## Cd$_2$SeTe (P3m1, No. 156)
PBE results
lowest zone-centre optic mode frequency (negative when imaginary): 30.73 cm-1